| Crystal | Symmetry | Case | measured | Functional | Remark | Formation enthalpy [eV atom⁻¹] |
|---|---|---|---|---|---|---|
| ordered Ga0.625Al0.375Te | P3m1 | - | - | LDA | - | -0.32 |
| MgZn2S3 | P3m1 | - | - | PBE | - | -1.03 |
| BiTaSe4 | Cmmm | - | - | PBE | doubtful: it includes the strain energy of another functional's geometry | -0.34 |
| ordered Cd0.5Zn0.5Se0.5Te0.5 | R3m | - | - | MACE-MPA-0+D3(BJ) (machine-learned potential) | - | -0.42 |
| Bi3Te2S | P-3m1 | - | - | PBE+D4 | - | -0.25 |
| NbAg | Cmmm | - | - | MACE-MPA-0 (machine-learned potential) | doubtful: it relaxed to a cell whose proportions differ from the given one's by over 8% | 0.23 |
| NbPCl | P3m1 | - | - | TPSS | doubtful: it includes the strain energy of another functional's geometry | -0.53 |
| SbGaSe2Te | P3m1 | - | - | r²SCAN+D3(BJ) | - | -0.29 |
| MoGeSi | I4mm | - | - | LDA | - | -0.39 |
| Li3AuO2 | R-3c | - | - | PBE | - | -1.31 |
| In7Sn | P-6m2 | - | - | PET-MAD-S 1.6 (machine-learned potential) | - | 0.04 |
| CdGePSb | R3m | - | - | RPBE | - | 0.18 |
| PbMg3S4 | R3m | - | - | PBE | - | -1.12 |
| Al4B4Sb5As3 | P3m1 | - | - | MACE-MPA-0 (machine-learned potential) | - | 0.14 |
| GeSb2Te4 | - | sheet | - | PET-MAD-S 1.6 (machine-learned potential) | doubtful: it includes the strain energy of another functional's geometry | -0.09 |
| Y2Sc3N5 | C2/m | - | - | PBE | doubtful: it includes the strain energy of another functional's geometry | -2.01 |
| MoVS2Te2 | P-6m2 | - | - | LDA | doubtful: it includes the strain energy of another functional's geometry | -0.69 |
| Tl5Ga3 | C2/m | - | - | rSCAN | doubtful: it includes the strain energy of another functional's geometry | 0.19 |
| NbMo3C2N2 | Pmm2 | - | - | r²SCAN | doubtful: it includes the strain energy of another functional's geometry | -0.60 |
| PbTiCl6 | R3 | - | - | PET-OMat-S+D3(BJ) (machine-learned potential) | - | -1.68 |
| PbGe3 | P3m1 | - | - | PBEsol | - | 0.22 |
| CuBiSe2 | R3m | - | CuBiSe2 (phase not stated): formation enthalpy = -105.9 kJ/mol (298 K, EMF) | PBE | - | -0.11 |
| InB3N4 | P-6m2 | - | - | LDA | doubtful: it includes the strain energy of another functional's geometry | 0.61 |
| ordered NbS0.5Se1.5 | P3m1 | - | - | optB88-vdW | - | -0.97 |